DFT results

formula	symmetry	case	functional	r_min(Si–Te), charge state q = +4 [Å]	Si off-site displacement, q = +4 [Å]	r_min(Si–Te), charge state q = 0 [Å]	Si off-site displacement, q = 0 [Å]	r_min(Si–Bi), charge state q = -2 [Å]	Si off-site displacement, q = -2 [Å]
rhombohedral Bi3SbTe6	No. 166	point defect Si_Te, ordered alloy, Wyckoff position 6c coordinated by 3 Bi atoms at 3.07 Å on average	HSE06	2.58	2.24	2.61	0.21	2.80	0.20